{"compound": "BaLaPd₄Ge₂Si₂", "space_group": "P4/mmm, no. 123", "system": "(103) surface", "method": "r2SCAN", "surface energy [J/m²]": 0.89}
{"compound": "TiMnAl₂", "space_group": "P4/mmm, no. 123", "method": "r2SCAN", "remark": "the magnetic order is undecided", "net magnetic moment [μB per atom]": 0.77}